compound  system  method  remark  QTAIM charge of the reacting O atom at the transition state [e]  QTAIM charge of the reacting H atom at the transition state [e]  QTAIM charge of the reacting Ru atom at the transition state [e]  QTAIM charge of the reacting C atom at the transition state [e]
methylated a-SiO2 (SiOCH model) with 2.8 Si-CH3 and 1.4 OH per nm²  reaction O-H* + RuCp2 → O-Ru(C5H5)* + CpH (RuCp2 = bis(cyclopentadienyl)ruthenium) at a full inhibitor layer of bis(dimethylamino)dimethylsilane (bound by SiMe2(NMe2)2 + H* → SiC4H12N* + C2H7N; 0.7 per nm²), A = 1.45 nm² per cell  r2SCAN+rVV10  one patch of a glass that a learned potential made; the slab may have a lower form  -1.44  0.41  0.82  -0.17